Computed values

In the lab, Cs2CrO4 (Pnma) shows a formation enthalpy of -1429 kJ/mol (orthorhombic). According to DFT (r2SCAN), orthorhombic dicesium chromate (Pnma) has a formation energy of -2.17 eV/atom.
According to DFT (r2SCAN), tetragonal Ga4In3TlN8 (P-4) has a formation energy of -0.22 eV/atom.
According to DFT (r2SCAN), cubic Bi12GeO20 (I23) has a formation energy of -1.36 eV/atom.
According to DFT (r2SCAN), tetragonal Fe2Mn8V9 (I4/mmm) has a formation energy of -0.21 eV/atom.
At the DFT (r2SCAN) level, hexagonal WMgN2 (P6_3/mmc) shows a formation energy of -1.08 eV/atom.
According to r²SCAN+rVV10, monoclinic RbCsSiTe3 (P2_1/c) has a formation energy of -0.80 eV/atom.
At the r²SCAN+rVV10 level, Y3BiS6 (C2/m) shows a formation energy of -1.82 eV/atom.
According to r²SCAN+rVV10, trigonal TaHS2 (P3m1) has a formation energy of -0.54 eV/atom.
At the DFT (r2SCAN) level, monoclinic Hf12CuLi23O36 (C2) shows a formation energy of -2.96 eV/atom.
Experiment gives La2O3 (A-type, P-3m1) a formation enthalpy of -1794 kJ/mol. At the DFT (r2SCAN) level, hexagonal lanthanum sesquioxide (P6_3mc) shows a formation energy of -3.65 eV/atom.
According to r²SCAN+U, monoclinic FeMn2LiO6 (C2/m) has a formation energy of -1.86 eV/atom.
At the r²SCAN+U+rVV10 level, tetragonal ReFeO5 (P4/n) shows a formation energy of -1.65 eV/atom.
According to DFT (r2SCAN), hexagonal Mo3ScN6 (P6_3/mcm) has a formation energy of -0.90 eV/atom.
According to r²SCAN-L, hexagonal V5N6 (P6_3/mcm) has a formation energy of -1.13 eV/atom.
At the r²SCAN+rVV10 level, rhombohedral PbAlCd2NbTi3C2 (R-3m) shows a formation energy of -0.53 eV/atom.
According to DFT (r2SCAN), Sn2NbVB4O6N4 (P312) has a formation energy of -1.83 eV/atom.
According to DFT (r2SCAN), monoclinic La3O7 (C2/m) has a formation energy of -2.77 eV/atom.
According to r²SCAN+U, Sr16Co7PtMo8O48 (P-1) has a formation energy of -2.46 eV/atom.
According to DFT (r2SCAN), CoReN2 (P-6) has a formation energy of -0.04 eV/atom.
According to DFT (r2SCAN), half-Heusler PtTiGe has a formation energy of -0.97 eV/atom.
At the DFT (r2SCAN) level, Ni6TlInN2 (Fm-3m) shows a formation energy of -0.04 eV/atom.
According to r²SCAN+rVV10, EuMgHg10Se4S8 (P1) has a formation energy of -0.48 eV/atom.
At the DFT (r2SCAN) level, rhombohedral Zr2AsTe2 (R-3m) shows a formation energy of -1.19 eV/atom.
According to DFT (r2SCAN), rhombohedral V2TaC2 (R-3m) has a formation energy of -0.59 eV/atom.